transition-state theory with Eckart tunneling on r²SCAN-D4//ωB97X-D3(BJ) (ωB97X-V for some structures) predicts that the vapor-phase exchange reaction of MoOF$_4$ with SiH$_3$N(CH$_3$)$_2$ yielding MoO(N(CH$_3$)$_2$)F$_3$ + SiH$_3$F (remark: not checked against measurements; overstated, as the saddle lies below the reactants) has a log10(k$_∞$/cm³ molecule⁻¹ s⁻¹) at 100 °C of -13.8, a log10(k$_∞$/cm³ molecule⁻¹ s⁻¹) at 200 °C of -14.3, a log10(k$_∞$/cm³ molecule⁻¹ s⁻¹) at 300 °C of -14.5 and a log10(k$_∞$/cm³ molecule⁻¹ s⁻¹) at 400 °C of -14.6. transition-state theory with Eckart tunneling on ωB97M-V//ωB97X-D3(BJ) gives the protonolysis reaction SiCl(CH$_3$)$_3$(g) + CH$_3$OH(g) → SiCl(CH$_3$)$_2$(OCH$_3$)(g) + CH$_4$(g) (remark: this method missed its lab check on rates) a log10(k$_∞$/cm³ molecule⁻¹ s⁻¹) at 100 °C of -36.1, a log10(k$_∞$/cm³ molecule⁻¹ s⁻¹) at 200 °C of -31.6, a log10(k$_∞$/cm³ molecule⁻¹ s⁻¹) at 300 °C of -28.6 and a log10(k$_∞$/cm³ molecule⁻¹ s⁻¹) at 400 °C of -26.5. transition-state theory with Eckart tunneling on ωB97M-V//ωB97X-D3(BJ) gives the gas-phase protolysis SiH2Cl2 + CH3CH(CH3)OH → SiHCl2OCH(CH3)2 + H2 (remark: this method missed its lab check on rates) a log10(k$_∞$/cm³ molecule⁻¹ s⁻¹) at 100 °C of -29.4, a log10(k$_∞$/cm³ molecule⁻¹ s⁻¹) at 200 °C of -26.5, a log10(k$_∞$/cm³ molecule⁻¹ s⁻¹) at 300 °C of -24.6 and a log10(k$_∞$/cm³ molecule⁻¹ s⁻¹) at 400 °C of -23.2. transition-state theory with Eckart tunneling on ωB97M-V//ωB97X-D3(BJ) gives the gas-phase reaction C6H5NH2 + SiF(OSiH3)3 → HF + Si(OSiH3)3(NHC6H5) (second reactant: a molecular model of a fluoride; surface modeled: silica) (remark: not checked against measurements) a log10(k$_∞$/cm³ molecule⁻¹ s⁻¹) at 100 °C of -30.2, a log10(k$_∞$/cm³ molecule⁻¹ s⁻¹) at 200 °C of -27.5, a log10(k$_∞$/cm³ molecule⁻¹ s⁻¹) at 300 °C of -25.7 and a log10(k$_∞$/cm³ molecule⁻¹ s⁻¹) at 400 °C of -24.4. transition-state theory with Eckart tunneling on PW6B95-D3(BJ)//ωB97X-D3(BJ) gives the gas-phase reaction Hf(N(CH3)2)3Cp + cyclo[NHSiH2NHSiH2] → Hf(cyclo[NSiH2NHSiH2])(N(CH3)2)2Cp + HN(CH3)2 (second reactant: a molecular model of a silazane ring of two Si; surface modeled: silicon nitride) (remark: not checked against measurements; a structure keeps a stray imaginary mode) a log10(k$_∞$/cm³ molecule⁻¹ s⁻¹) at 100 °C of -18.0, a log10(k$_∞$/cm³ molecule⁻¹ s⁻¹) at 200 °C of -17.7, a log10(k$_∞$/cm³ molecule⁻¹ s⁻¹) at 300 °C of -17.5 and a log10(k$_∞$/cm³ molecule⁻¹ s⁻¹) at 400 °C of -17.3. transition-state theory with Eckart tunneling on PW6B95-D3(BJ)//ωB97X-D3(BJ) predicts that the gas-phase reaction MoO2Br2 + SiF(OH)(OSiH3)2 → MoO2(OSiF(OSiH3)2)Br + HBr (second reactant: a molecular model of a silanol beside a fluoride; surface modeled: silica) (remark: not checked against measurements) has a log10(k$_∞$/cm³ molecule⁻¹ s⁻¹) at 100 °C of -22.4, a log10(k$_∞$/cm³ molecule⁻¹ s⁻¹) at 200 °C of -21.4, a log10(k$_∞$/cm³ molecule⁻¹ s⁻¹) at 300 °C of -20.6 and a log10(k$_∞$/cm³ molecule⁻¹ s⁻¹) at 400 °C of -20.1. transition-state theory with Eckart tunneling on ωB97M-V//ωB97X-D3(BJ) gives the gas-phase reaction HN(CH3)2 + cyclo[OSiH2OSiH2OSiH2OSiH2] → CH3N(CH3)SiH2OSiH2OSiH2OSiH2OH (second reactant: a molecular model of a siloxane ring of four Si; surface modeled: silica) (remark: not checked against measurements) a log10(k$_∞$/cm³ molecule⁻¹ s⁻¹) at 100 °C of -27.7, a log10(k$_∞$/cm³ molecule⁻¹ s⁻¹) at 200 °C of -25.1, a log10(k$_∞$/cm³ molecule⁻¹ s⁻¹) at 300 °C of -23.3 and a log10(k$_∞$/cm³ molecule⁻¹ s⁻¹) at 400 °C of -22.0. transition-state theory with Eckart tunneling on CCSD(T)//ωB97X-D3(BJ) predicts that the oxidative addition RhCl(PF3)(g) + N2H4(g) → Rh(NH2)2Cl(PF3)(g) (remark: the same calculation in ωB97M-V missed its lab check on rates; needs a change of spin, so may be far slower; may be far slower at low pressure; a path in another spin may be far faster; its basis overbinds saddles with such heavy atoms, so the barrier is probably too low) has a log10 of the high-pressure-limit rate constant (cm³ molecule⁻¹ s⁻¹) for the triplet pathway at 100 °C of -19.8, a log10 of the high-pressure-limit rate constant (cm³ molecule⁻¹ s⁻¹) for the triplet pathway at 200 °C of -18.6, a log10 of the high-pressure-limit rate constant (cm³ molecule⁻¹ s⁻¹) for the triplet pathway at 300 °C of -17.8 and a log10 of the high-pressure-limit rate constant (cm³ molecule⁻¹ s⁻¹) for the triplet pathway at 400 °C of -17.2. transition-state theory with Eckart tunneling on r²SCAN-D4//ωB97X-D3(BJ) predicts that the bimolecular gas-phase exchange IrCl(CO)$_3$ + Zn(C$_2$H$_5$)$_2$ → Ir(C$_2$H$_5$)(CO)$_3$ + Zn(C$_2$H$_5$)Cl (remark: not checked against measurements; overstated, as the saddle lies below the reactants) has a log10(k$_∞$/cm³ molecule⁻¹ s⁻¹) at 100 °C of -13.0, a log10(k$_∞$/cm³ molecule⁻¹ s⁻¹) at 200 °C of -13.7, a log10(k$_∞$/cm³ molecule⁻¹ s⁻¹) at 300 °C of -14.1 and a log10(k$_∞$/cm³ molecule⁻¹ s⁻¹) at 400 °C of -14.4. transition-state theory with Eckart tunneling on r²SCAN-D4//ωB97X-D3(BJ) predicts that the gas-phase reaction Si(CH3)2(N(CH3)2)2 + cyclo[CH2SiH2CH2SiH2] → Si(CH3)2(N(CH3)2)(CH2SiH2CH2SiH2N(CH3)2) (second reactant: a molecular model of a carbosilane ring of two Si; surface modeled: a low-k organosilicate) (remark: not checked against measurements) has a log10(k$_∞$/cm³ molecule⁻¹ s⁻¹) at 100 °C of -39.4, a log10(k$_∞$/cm³ molecule⁻¹ s⁻¹) at 200 °C of -34.7, a log10(k$_∞$/cm³ molecule⁻¹ s⁻¹) at 300 °C of -31.6 and a log10(k$_∞$/cm³ molecule⁻¹ s⁻¹) at 400 °C of -29.4. transition-state theory with Eckart tunneling on PW6B95-D3(BJ)//ωB97X-D3(BJ) gives the gas-phase silylation Ni(CH2CHCH2)Cp + SiH2Cl2 → Ni(SiHCl2)Cp + CH3CHCH2 (remark: not checked against measurements; part of the path wasn't followed, so the barrier may be higher) a log10(k$_∞$/cm³ molecule⁻¹ s⁻¹) at 100 °C of -23.4, a log10(k$_∞$/cm³ molecule⁻¹ s⁻¹) at 200 °C of -21.6, a log10(k$_∞$/cm³ molecule⁻¹ s⁻¹) at 300 °C of -20.4 and a log10(k$_∞$/cm³ molecule⁻¹ s⁻¹) at 400 °C of -19.6. transition-state theory with Eckart tunneling on PW6B95-D3(BJ)//ωB97X-D3(BJ) predicts that the gas-phase abstraction Co(acac)2 + H → Co(CH3C(O)CHC(CH2)O)(acac) + H2 (acac: acetylacetonate) (remark: not checked against measurements) has a log10(k$_∞$/cm³ molecule⁻¹ s⁻¹) at 100 °C of -12.9, a log10(k$_∞$/cm³ molecule⁻¹ s⁻¹) at 200 °C of -12.4, a log10(k$_∞$/cm³ molecule⁻¹ s⁻¹) at 300 °C of -12.0 and a log10(k$_∞$/cm³ molecule⁻¹ s⁻¹) at 400 °C of -11.7. transition-state theory with Eckart tunneling on PW6B95-D3(BJ)//ωB97X-D3(BJ) predicts that the gas-phase reaction MoCp2 + SiH3OH → MoH(OSiH3)Cp2 (second reactant: a molecular model of a lone silanol, in its smallest model; surface modeled: silica) (remark: not checked against measurements; needs a change of spin, so may be far slower) has a log10 of the HPL rate coefficient (cm³ molecule⁻¹ s⁻¹) on the singlet PES at 100 °C of -19.1, a log10 of the HPL rate coefficient (cm³ molecule⁻¹ s⁻¹) on the singlet PES at 200 °C of -18.4, a log10 of the HPL rate coefficient (cm³ molecule⁻¹ s⁻¹) on the singlet PES at 300 °C of -17.9 and a log10 of the HPL rate coefficient (cm³ molecule⁻¹ s⁻¹) on the singlet PES at 400 °C of -17.5. transition-state theory with Eckart tunneling on PBE0-D3(BJ)//ωB97X-D3(BJ) predicts that the protonolysis reaction ZnCl$_2$(g) + HI(g) → ZnClI(g) + HCl(g) (remark: the same calculation in ωB97M-V missed its lab check on rates) has a log10(k$_∞$/cm³ molecule⁻¹ s⁻¹) at 100 °C of -10.6, a log10(k$_∞$/cm³ molecule⁻¹ s⁻¹) at 200 °C of -10.9, a log10(k$_∞$/cm³ molecule⁻¹ s⁻¹) at 300 °C of -11.0 and a log10(k$_∞$/cm³ molecule⁻¹ s⁻¹) at 400 °C of -11.1. transition-state theory with Eckart tunneling on PBE0-D3(BJ)//ωB97X-D3(BJ) gives the gas-phase silylation MoCp(CO)2(NO) + SiH4 → Mo(SiH3)(CO)2(NO) + CpH (remark: not checked against measurements) a log10(k$_∞$/cm³ molecule⁻¹ s⁻¹) at 100 °C of -45.0, a log10(k$_∞$/cm³ molecule⁻¹ s⁻¹) at 200 °C of -38.3, a log10(k$_∞$/cm³ molecule⁻¹ s⁻¹) at 300 °C of -33.9 and a log10(k$_∞$/cm³ molecule⁻¹ s⁻¹) at 400 °C of -30.8. transition-state theory with Eckart tunneling on PBE0-D3(BJ)//ωB97X-D3(BJ) (ωB97X-V for some structures) predicts that the gas-phase silylation Ni(acac)2 + SiH4 → Ni(SiH3)(acac) + Hacac (Hacac: acetylacetone (enol), acac: acetylacetonate) (remark: not checked against measurements; a ground state's spin is unsure) has a log10(k$_∞$/cm³ molecule⁻¹ s⁻¹) at 100 °C of -31.1, a log10(k$_∞$/cm³ molecule⁻¹ s⁻¹) at 200 °C of -27.3, a log10(k$_∞$/cm³ molecule⁻¹ s⁻¹) at 300 °C of -24.7 and a log10(k$_∞$/cm³ molecule⁻¹ s⁻¹) at 400 °C of -22.9.